Computed values

r²SCAN + SOC predicts that CB electrons in monoclinic Zn3In2F8 [C2/m, monoclinic] has a maximum PF/τ at 300 K of 15 ×10¹⁰ W/(m K² s), a maximum PF/τ at 600 K of 39 ×10¹⁰ W/(m K² s) and a maximum PF/τ at 900 K of 63 ×10¹⁰ W/(m K² s).
r²SCAN + SOC gives hole carriers in orthorhombic Ta2Ni3S8 [Pbam, orthorhombic] (remark: The undoped crystal's own electrons and holes change the coefficient by 10 μV/K or more up to 10¹⁹ per cm³ at 600 K and up to 10²⁰ at 900 K, and the second set's often at heavier doping and lower temperature too. Those values, of which some even have their sign reversed, hang on the gap, and on giving electrons and holes the same relaxation time. r2SCAN usually makes a gap too narrow. HSE06 gives these bands a gap of 1.08 eV) a Seebeck coefficient S at T = 900 K and doping concentration 1e+18 cm⁻³ of -318 μV K⁻¹, a Seebeck coefficient S at T = 900 K and doping concentration 1e+19 cm⁻³ of -130 μV K⁻¹, a Seebeck coefficient S at T = 900 K and doping concentration 1e+20 cm⁻³ of 359 μV K⁻¹ and a Seebeck coefficient S at T = 900 K and doping concentration 1e+21 cm⁻³ of 204 μV K⁻¹.
DFT (r2SCAN) predicts that rhombohedral Sr3Gd4O9 [R3, rhombohedral] (calculated at 300 K) has a median mean free path of heat-carrying phonons of 32 nm, a median group velocity vg of the heat carriers of 2.6 km/s and a median phonon lifetime (heat-carrying modes) of 9.3 ps.
r²SCAN+rVV10 gives tetragonal CuIn2PSe2 [I-4m2, tetragonal] a ΔHf of -0.47 eV/atom.